1. gaseous MoF5(SH)⁻, doublet, anion of: pentafluoro(sulfanyl)molybdenum: ωB97X-D3(BJ) max. bond angle F-Mo-S 179 degrees